β-TeO3, Te vacancy by r2SCAN with HSE06 band edges → (4+/3+) level relative to the valence band maximum 1.33 eV, (4+/3+) level's depth below the conduction band minimum 1.60 eV, (3+/2+) level relative to the valence band maximum 1.81 eV, (3+/2+) level's depth below the conduction band minimum 1.12 eV, (2+/+) level relative to the valence band maximum 2.17 eV, (2+/+) level's depth below the conduction band minimum 0.76 eV